Simulation summary

[r2SCAN+rVV10] TiB2(10-11) [P6/mmm] covered by NbN(10-10) [P-6m2]: ideal work of separation (W_sep) = 2.64 J m-2, minimum interfacial distance = 1.51 Å, work function difference (NbN minus TiB2) = 0.901 eV